Computed values

| crystal | symmetry | system | theory | remark | result |
|---|---|---|---|---|---|
| Ba2SbBr | R-3m, rhombohedral | in the unit cell of Ba2BiBr | DFT-PBEsol | - | bulk modulus B 21 GPa |
| hafnium zirconium vanadium germanide HfZrV6Ge4 | Amm2, orthorhombic | biaxially strained by -2.4% in the (001) plane | DFT-r2SCAN | doubtful: the average over energy may be far from the value at the Fermi level itself, and can even change the other way | near-Fermi-level density of states (DOS, window half-width ≈ 0.4 eV) 0.460 states/eV per atom |
| Ag3AsS4 | Pmn21, orthorhombic | biaxially strained by -1% in the (100) plane | DFT-HSE06 | - | electron effective mass m* 0.21 m_e |
| GaBr2 | C2/m | at 1.5 GPa | rev-vdW-DF2 | - | average volume per atom 29 Å^3/atom |
| LiCoC2O6 | R-3, rhombohedral | - | PET-OMat-S (machine-learned potential) | - | Hill shear modulus 58.65 GPa; E_VRH 140.3 GPa; elastic constant C11 258.9 GPa; elastic constant C12 40.59 GPa; elastic constant C13 6.24 GPa; elastic constant C33 123.8 GPa |
| RaAgSCl | P4/nmm, tetragonal | - | PET-MAD-S 1.6 (machine-learned potential) | - | Hill shear modulus 4.97 GPa; E_VRH 14.35 GPa; elastic constant C11 54.73 GPa; elastic constant C12 36.18 GPa; elastic constant C13 34.56 GPa; elastic constant C33 56.13 GPa |
| Ge2HCl5 | P21/c, monoclinic | - | HSE06+D3 | doubtful: the result may have an error that comes from the set-up or the analysis | average Ge-site bond length (first coordination sphere) 1.823 Å |
| gallium aluminum arsenide Ga3Al5As8 | Cm, monoclinic | 50% unlike-species pairs, Cm ordering | HSE06@PBE | - | calculated E_gap 1.8 eV |
| WCoNi6 intermetallic | P4/mmm, tetragonal | - | LDA (VWN) | - | near-Fermi-level density of states (DOS, window half-width ≈ 0.2 eV) 1.331 states/eV per atom; spin polarization near E_F -68.34 %; maximum spin magnetic moment on a single atom 1.729 Bohr magnetons |
| Ta2Co6B | Fm-3m | no spin | DFT-r2SCAN | doubtful: it includes the strain energy of another functional's geometry | total energy with respect to the ferromagnetically initialised solution 13.11 meV per Co atom |
| InNi5 | P-62m | - | SevenNet-0 (machine-learned potential) | - | elastic constant C44 55.83 GPa; Voigt-Reuss-Hill Poisson ratio ν_VRH 0.350; v_L (polycrystal) 4.865 km s⁻¹; polycrystalline shear wave velocity 2.338 km s⁻¹; Debye temperature from elastic constants 339.7 K |
| potassium thallium oxide KTlO | C2/m, monoclinic | - | DFT-PBEsol | - | electron effective mass m* 0.39 m_e |